Compound & Symmetry & Method & Result \\
\hline
LiCaMnH8 (lithium calcium manganese hydride) & I-4 & r²SCAN & density 2.00 g/cm³; energy above competing phases 20 meV/atom; cohesive energy 2.61 eV/atom \\
LiTl2LuCl6 (lithium thallium lutetium chloride) & Fm-3m & r²SCAN & net moment 0.00 μB/atom \\
β-NaCaAlF6 & - & PBE0 & net moment 0.00 μB/atom \\
Mg4Mn5(AsO4)6 & P21/c & r2SCAN+U & energy of formation -2.04 eV/atom \\
PI4Br & P-43m & rev-vdW-DF2 & volume 44.2 Å³/atom \\
Ba4MnOS4 & P4/nmm & r²SCAN & net moment 0.00 μB/atom \\
YbOs2 & P63/mmc & r²SCAN & largest atomic moment 0.35 μB; magnetisation 0.09 T; size of the spin polarisation at Fermi level 34 %; lead of parallel spins over the best other order 1 meV per magnetic atom \\
YZrF7 (yttrium zirconium fluoride) & P21/m & r²SCAN & computed least direct gap 6.81 eV \\